an Al vacancy near the interface of SiO2 on the polar faces of Al0.25Ga0.75N, 5.8 Å into the Al0.25Ga0.75N from interface 1, the metal face, (0001), of Al0.25Ga0.75N against SiO2, at a site bonded to 4 N / HISS (remark: one site in one model; not converged with the cell's size; the same calculation in HSE06 missed its lab check) / Fermi level position above the Al0.25Ga0.75N VBM where the stable charge state changes between -1 and -2: 2.32 eV
N vacancy close to the Al0.25Ga0.75N(0001)/Al2O3 interface, 6.1 Å deep in Al0.25Ga0.75N from interface 2, the N-polar (000-1) face of Al0.25Ga0.75N in contact with Al2O3, 4-fold Ga coordinated / TASK (remark: one site in one model; a metastable level in HSE06; the same calculation in HSE06 missed its lab check) / Fermi level position above the Al0.25Ga0.75N VBM where the stable charge state changes between +2 and +1: 0.41 eV / Fermi level position above the Al0.25Ga0.75N VBM where the stable charge state changes between +1 and 0: 2.92 eV / Fermi level position above the Al0.25Ga0.75N VBM where the stable charge state changes between 0 and -1: 2.93 eV
substitutional Si on the Ga site near the interface of Si3N4 on the polar faces of Al0.25Ga0.75N, in Al0.25Ga0.75N, 3.2 Å from the metal-polar Al0.25Ga0.75N(0001)/Si3N4 interface (no. 1) / HSE06 (remark: one site in one model; one charge is only metastable; this method missed its lab check) / Fermi level position above the Al0.25Ga0.75N VBM where the stable charge state changes between 0 and -1: 3.82 eV